Relaxed structures from a DFT study of Ru(EtCp)2 adsorbed on 4H-SiC(0001), with one H on each top Si atom

They can include metastable forms and reference structures, such as a clean host or a free molecule. Learned potentials proposed many of the starting structures, and made any amorphous part.

A slab (C62H42RuSi48), relaxed in r2SCAN+rVV10 with the first 36 atoms held:
153
Lattice="10.6518 0 0 -5.3259 9.2248 0 0 0 35" pbc="T T F"
H 0 0 5
H 5.326 0 5
H 2.663 1.537 5
H 7.989 1.537 5
H 0 3.075 5
H 5.326 3.075 5
H -2.663 4.612 5
H 2.663 4.612 5
H 0 6.15 5
H 5.326 6.15 5
H -2.663 7.687 5
H 2.663 7.687 5
C 0 0 6.098
C 5.326 0 6.098
C 2.663 1.537 6.098
C 7.989 1.537 6.098
C 0 3.075 6.098
C 5.326 3.075 6.098
C -2.663 4.612 6.098
C 2.663 4.612 6.098
C 0 6.15 6.098
C 5.326 6.15 6.098
C -2.663 7.687 6.098
C 2.663 7.687 6.098
Si 3.551 0 6.729
Si 8.877 0 6.729
Si 0.888 1.537 6.729
Si 6.213 1.537 6.729
Si -1.775 3.075 6.729
Si 3.551 3.075 6.729
Si 0.888 4.612 6.729
Si 6.213 4.612 6.729
Si -1.775 6.15 6.729
Si 3.551 6.15 6.729
Si -4.438 7.687 6.729
Si 0.888 7.687 6.729
C 3.551 0 8.617
C 8.877 0 8.617
C 0.888 1.537 8.617
C 6.214 1.537 8.617
C -1.775 3.075 8.617
C 3.551 3.075 8.617
C 0.888 4.612 8.617
C 6.214 4.612 8.617
C -1.775 6.15 8.617
C 3.551 6.15 8.617
C -4.438 7.687 8.617
C 0.888 7.687 8.617
Si 0.001 0 9.245
Si 5.326 0 9.246
Si 2.663 1.537 9.246
Si 7.989 1.538 9.245
Si 0.001 3.075 9.246
Si 5.326 3.075 9.246
Si -2.663 4.612 9.246
Si 2.663 4.612 9.246
Si 0 6.15 9.246
Si 5.326 6.149 9.246
Si -2.663 7.687 9.246
Si 2.664 7.687 9.245
C 0.001 -0.001 11.129
C 5.326 0 11.13
C 2.663 1.537 11.129
C 7.989 1.538 11.129
C 0.001 3.075 11.129
C 5.326 3.075 11.13
C -2.663 4.612 11.129
C 2.664 4.612 11.129
C 0 6.15 11.129
C 5.327 6.149 11.129
C -2.663 7.687 11.13
C 2.664 7.687 11.128
Si 1.776 0 11.764
Si 7.102 0 11.762
Si -0.886 1.537 11.762
Si 4.438 1.537 11.764
Si 1.776 3.075 11.764
Si 7.102 3.075 11.764
Si -0.887 4.612 11.763
Si 4.439 4.612 11.764
Si -3.55 6.149 11.765
Si 1.776 6.149 11.762
Si -0.887 7.687 11.765
Si 4.439 7.687 11.763
C 1.776 0 13.656
C 7.103 0 13.653
C -0.885 1.537 13.652
C 4.438 1.537 13.656
C 1.777 3.075 13.658
C 7.102 3.075 13.658
C -0.887 4.611 13.655
C 4.439 4.613 13.656
C -3.55 6.149 13.658
C 1.776 6.149 13.653
C -0.887 7.687 13.659
C 4.439 7.687 13.656
Si 0 0 14.272
Si 5.328 0.001 14.273
Si 2.664 1.537 14.276
Si 7.992 1.536 14.268
Si 0.001 3.074 14.273
Si 5.326 3.075 14.273
Si -2.661 4.612 14.276
Si 2.664 4.613 14.273
Si 0.001 6.148 14.269
Si 5.326 6.15 14.275
Si -2.664 7.687 14.273
Si 2.663 7.687 14.269
H 5.335 0.006 15.764
H 10.648 -0.001 15.762
H 2.665 1.535 15.768
H 8.005 1.535 15.758
H 0 3.07 15.762
H 5.321 3.079 15.763
H -2.658 4.61 15.768
H 2.663 4.618 15.764
H 0.007 6.14 15.758
H 5.324 6.151 15.766
H -2.675 7.689 15.763
H 2.659 7.685 15.76
H -0.871 7.689 17.299
H 6.368 1.593 17.371
H 1.615 6.562 17.74
H 3.105 9.016 17.704
H -0.024 4.645 17.821
H -1.121 2.048 17.908
H 0.045 0.749 18.19
H 1.621 4.09 18.156
C 6.394 1.535 18.448
C -0.86 7.676 18.378
C 0.806 4.716 18.527
C 9.794 1.226 18.578
C 8.64 0.224 18.687
C 1.25 6.172 18.695
H -2.696 8.842 18.918
H 4.571 2.685 19.058
C 7.399 0.865 19.218
C 0.131 7.031 19.187
C -1.827 8.284 19.234
C 5.443 2.115 19.341
H 3.604 8.619 19.338
H 2.088 6.227 19.396
H 0.463 4.303 19.478
H -0.626 1.657 19.553
Ru 0.128 9.175 19.611
C 7.056 1.042 20.598
C -0.239 7.248 20.553
C -1.442 8.02 20.584
C 5.853 1.809 20.675
H 7.621 0.66 21.436
H 0.302 6.883 21.414
H -1.966 8.345 21.469
H 5.345 2.105 21.579

A slab (C62H42RuSi48), relaxed in r2SCAN+rVV10 with the first 36 atoms held:
153
Lattice="10.6518 0 0 -5.3259 9.2248 0 0 0 35" pbc="T T F"
H 0 0 5
H 5.326 0 5
H 2.663 1.537 5
H 7.989 1.537 5
H 0 3.075 5
H 5.326 3.075 5
H -2.663 4.612 5
H 2.663 4.612 5
H 0 6.15 5
H 5.326 6.15 5
H -2.663 7.687 5
H 2.663 7.687 5
C 0 0 6.098
C 5.326 0 6.098
C 2.663 1.537 6.098
C 7.989 1.537 6.098
C 0 3.075 6.098
C 5.326 3.075 6.098
C -2.663 4.612 6.098
C 2.663 4.612 6.098
C 0 6.15 6.098
C 5.326 6.15 6.098
C -2.663 7.687 6.098
C 2.663 7.687 6.098
Si 3.551 0 6.729
Si 8.877 0 6.729
Si 0.888 1.537 6.729
Si 6.213 1.537 6.729
Si -1.775 3.075 6.729
Si 3.551 3.075 6.729
Si 0.888 4.612 6.729
Si 6.213 4.612 6.729
Si -1.775 6.15 6.729
Si 3.551 6.15 6.729
Si -4.438 7.687 6.729
Si 0.888 7.687 6.729
C 3.551 0 8.617
C 8.877 0 8.617
C 0.888 1.537 8.617
C 6.213 1.537 8.617
C -1.775 3.075 8.617
C 3.551 3.075 8.617
C 0.888 4.612 8.617
C 6.214 4.612 8.617
C -1.775 6.149 8.617
C 3.551 6.15 8.617
C -4.438 7.687 8.617
C 0.888 7.687 8.617
Si 0 0 9.245
Si 5.326 -0.001 9.247
Si 2.663 1.537 9.246
Si 7.989 1.537 9.246
Si 0 3.075 9.246
Si 5.326 3.075 9.246
Si -2.663 4.612 9.245
Si 2.663 4.612 9.246
Si 0 6.15 9.246
Si 5.326 6.149 9.246
Si -2.663 7.687 9.246
Si 2.663 7.687 9.246
C -0.001 -0.001 11.128
C 5.326 -0.001 11.13
C 2.663 1.537 11.129
C 7.989 1.537 11.129
C 0 3.074 11.129
C 5.326 3.074 11.13
C -2.663 4.612 11.129
C 2.663 4.612 11.129
C 0 6.15 11.13
C 5.326 6.149 11.129
C -2.663 7.686 11.129
C 2.663 7.687 11.129
Si 7.101 0 11.764
Si -0.887 1.537 11.764
Si 4.438 1.537 11.764
Si 1.775 3.075 11.763
Si 7.102 3.074 11.763
Si -0.888 4.612 11.764
Si 4.438 4.612 11.763
Si -3.551 6.149 11.763
Si 1.776 6.149 11.764
Si -0.888 7.687 11.766
Si 4.438 7.687 11.764
Si -3.551 9.224 11.762
C 7.101 -0.001 13.656
C -0.887 1.537 13.657
C 4.437 1.538 13.658
C 1.774 3.074 13.655
C 7.102 3.074 13.655
C -0.888 4.611 13.655
C 4.438 4.612 13.655
C 1.776 6.148 13.656
C 7.1 6.149 13.655
C -0.888 7.687 13.661
C 4.438 7.686 13.656
C -3.553 9.223 13.652
Si 5.327 0.002 14.275
Si 2.659 1.535 14.269
Si 7.989 1.537 14.272
Si 0 3.075 14.274
Si 5.327 3.076 14.27
Si -2.663 4.612 14.273
Si 2.664 4.61 14.274
Si 0.001 6.147 14.272
Si 5.326 6.149 14.273
Si -2.667 7.687 14.272
Si 2.663 7.686 14.272
Si -5.326 9.224 14.273
H 5.333 0.015 15.767
H 2.642 1.524 15.758
H 7.99 1.535 15.764
H 0.001 3.077 15.765
H 5.335 3.081 15.76
H -2.661 4.615 15.763
H 2.668 4.604 15.765
H 0.005 6.138 15.762
H 5.326 6.148 15.765
H -2.683 7.689 15.762
H 2.664 7.687 15.762
H -5.323 9.223 15.764
H -0.967 7.703 17.292
H 3.958 2.102 17.386
H 1.615 5.935 17.747
H 6.665 1.874 17.832
H 1.65 8.455 17.82
H 6.174 4.337 17.927
H 3.226 6.54 18.145
H 7.875 4.021 18.297
C -0.974 7.682 18.37
C 3.967 2.064 18.464
C 2.194 6.475 18.498
C 6.852 3.867 18.645
C 1.602 7.865 18.742
C 6.533 2.378 18.795
H -3.146 7.424 18.858
H 1.798 1.851 18.987
C -2.127 7.536 19.199
C 0.184 7.794 19.207
C 2.825 1.932 19.311
C 5.14 2.146 19.281
H 2.186 5.879 19.413
H 7.242 1.915 19.488
H 2.202 8.401 19.484
Ru 4.154 0.228 19.62
H 6.739 4.388 19.598
C 4.707 2.067 20.644
C -1.691 7.553 20.559
C -0.27 7.71 20.562
C 3.284 1.934 20.664
H -2.322 7.463 21.429
H 0.362 7.756 21.437
H 2.665 1.851 21.544
H 5.353 2.103 21.509
